DFT results

Compound  Space group  Case  Functional  Remark  Result
Cu vacancy on Al/Cu-terminated D513 Cu2Al3(11-20)  -  bulk-truncated surface  r²SCAN  not checked against measurements; this ideal face wouldn't be stable in equilibrium  effective formation energy (against the bulk, stoichiometric crystal at 300 °C) 0.48 eV
Σ41 (540)[001] symmetric tilt grain boundary in bcc Mo  -  -  r²SCAN  not checked against measurements  work of separation 4.93 J/m²
formation of cyclo[CCH(O)CHCH2CHCH]* and H* from cyclo[CH(O)CHCH2CHCHCH]* on the Ir(211) facet  -  -  rev-vdW-DF2  not checked against measurements  reaction energy (each species adsorbed separately) 0.08 eV
GaAs  F-43m  ordered alloy with Al on 1 of 4 Ga sites, neutral Ga3AlAs4 cell of symmetry P-43m, in shear on (111) along [11-2], other stresses relaxed  HSE06 on r2SCAN geometries  not checked against measurements; another distortion may set in much earlier; earlier instabilities weren't tested  ideal shear strength (estimated at r2SCAN's peak strain) 6.15 GPa
quartz (SiO2)  P3_221, #154  interstitial Ar atom  HSE  a lower state may be missing; this method missed its lab check  only stable charge 0.00 e
SiBr4 adsorbed at the bare (110) facet of RuAl  -  adsorbed as the whole molecule, 1.00 per square nanometre  vdW-DF2  at best metastable, as a reacted form is lower in r2SCAN+rVV10  shortest bond from adsorbate Br to surface Ru 2.93 Å
B_Se point defect in suspended monolayer 2H-MoSe2  -  -  HSE  a lower bound, as the guest's own compounds aren't counted; not checked against measurements  formation energy when neutral (Mo-rich, with B from α-B) 2.33 eV; formation energy when neutral (Se-rich, with B from α-B) 3.48 eV
amorphous InGaZnO4 of low density (5.53 g/cm³)  -  O atom (of those within 4 Å) whose 1s level changes most at an O vacancy (charge 0)  LAK with a full core hole on r2SCAN geometries  such values missed their lab check; a learned potential made the glass; some sites may ionize in a larger cell; some sites include a lasting rearrangement of the glass  shift of the centroid of the O K-edge absorption (relative to the same atom without the defect, mean over 16 sites) 0.05 eV; shift of the centroid of the O K-edge absorption (relative to the same atom without the defect, lowest of 16 sites) -0.23 eV; shift of the centroid of the O K-edge absorption (relative to the same atom without the defect, highest of 16 sites) 0.31 eV; scatter (1σ) of the shift of the centroid of the O K-edge absorption (over 16 sites) 0.16 eV; shift of the centroid of the O K-edge absorption (relative to the same atom without the defect, mean over the 3 sites where it's bonded to 2 Ga and 1 Zn) 0.06 eV; shift of the centroid of the O K-edge absorption (relative to the same atom without the defect, mean over the 5 sites where it's bonded to 1 In, 1 Ga and 1 Zn) -0.02 eV